{"formula": "Al5N2P3", "sg": "R3m, no. 160", "case": "-0.8% uniaxial strain along [11-20]", "xc": "r2SCAN", "lowest optical-branch frequency at the BZ center (negative for an imaginary mode) [1/cm]": 78.62}
{"formula": "RuCuZn2", "sg": "P4/mmm, no. 123", "xc": "MACE-MPA-0 (machine-learned potential)", "formation energy [eV per atom]": -0.1}
{"formula": "In3GaN2As2", "sg": "Cm, no. 8", "case": "+1% biaxial strain in the (010) plane, other dimensions held", "xc": "r2SCAN", "remark": "without LO-TO splitting", "highest-frequency Γ mode without LO–TO splitting [1/cm]": 520}
{"formula": "Na2LiZr3Rh3Sn3", "sg": "Imm2, no. 44", "xc": "PBEsol", "low-frequency dielectric constant": 29}
{"formula": "MgCN2", "sg": "Pnma, no. 62", "case": "at 1.5 GPa", "xc": "PET-OMat-S (machine-learned potential)", "volume per atom [Å³ per atom]": 11}
{"formula": "K2SnCd2Te4", "sg": "C2/m, no. 12", "xc": "r2SCAN", "⟨dNN⟩ (K site, 14-fold coordination) [Å]": 4.031}
{"formula": "ScNiCoIn", "sg": "F-43m, no. 216", "case": "on the lattice of ScIrCoIn", "xc": "HSE06", "net magnetization [μ_B/atom]": 0.3}
{"formula": "Sc6Ga2N", "sg": "Fm-3m", "case": "+1% biaxial strain in the (001) plane", "xc": "PET-OMat-S (machine-learned potential)", "strain energy per atom [meV atom⁻¹]": 1.912, "mean in-plane stress σ∥ (positive = tensile) [GPa]": 1.570}